DFT results

adlayer of Al(CH3) on Al-terminated D023-ZrAl3(110), slab cell with a surface area of 1.47 nm² by optB88-vdW//rev-vdW-DF2 (remark: not checked against measurements; lies above a mixture of thinner and denser layers in rev-vdW-DF2) -> mean formation energy per adsorbate (2.7 per nm², against Al(s), CH4(g) and H2(g)) 0.10 eV